## Ge1 Pd3 Y1 (P4mm), under biaxial strain of +3% in the (001) plane
r2SCAN results
density of states within about 0.2 eV of the Fermi level: 0.541 states/eV per atom
energy relative to the unstrained cell: 10.33 meV/atom
mean in-plane stress, positive in tension: 2.826 GPa

## Cs2AgBiCl6 double perovskite (Fm-3m), under biaxial strain of -2.4% in the (111) plane
PW91 results
computed smallest direct gap: 2.718 eV

## As1 In2 Sb1 (Cm), R3m site ordering
PET-OMat-S (machine-learned potential) results
energy relative to the Cm order: 10.34 meV/atom

## HfO2, sheet
HSE06 results
electron affinity: 2.48 eV

## C1 Ge2 Si3 (I-4m2)
vdW-DF-cx results
density of states within about 0.2 eV of the Fermi level: 0.069 states/eV per atom

## Li5 O5 Ta1 (C2/m), under uniaxial strain of +1.6% in the [100] direction, other dimensions fixed
optB88-vdW results
remark: doubtful
hole mass (harmonic mean over directions): 1.911 m_e

## Cd3 S1 Se2 (I-4m2)
revPBE+D3(BJ) results
energy of formation: -0.56 eV per atom

## Ge1 Sn1 (F222)
PBEsol results
computed band gap: 0.00 eV

## cubic RhSi (P213)
LDA (VWN) results
computed band gap: 0.00 eV

## In1 N2 Y1 (P4/mmm)
SevenNet-0 (machine-learned potential) results
energy relative to the P4/nmm order: -25.19 meV/atom

## Ir1 Ru1 (Cmmm)
revPBE results
density of states within about 0.2 eV of the Fermi level: 1.478 states/eV per atom
mean Fermi velocity: 4.818 10⁵ m/s
spin polarisation near the Fermi level: -23.75 %
largest spin moment on one atom: 0.663 μB

## KAg2NbS4 (I-42m)
PBE results
mean electron mass: 0.47 electron masses

## Ir1 Mn3 N1 (P-4m2)
PBE results
lattice constant a: 3.865 Å
lattice constant c: 3.858 Å
density: 10.69 g/cm³
mean distance to the nearest neighbour: 2.076 Å

## Ge1 Pd4 Pt2 Si2 (Amm2)
PBE results
longest distance from Pt to its first shell of neighbours: 3.219 Å

## Al1 Nb1 O4 (Imm2), ε_biax = +3% in the (001) plane, all other strains zero
PBEsol results
remark: doubtful
hole mass (harmonic mean over directions): 1.671 m_e

## Bi2 Mo3 Zr3 (R32)
PBE results
energy of formation: 0.06 eV per atom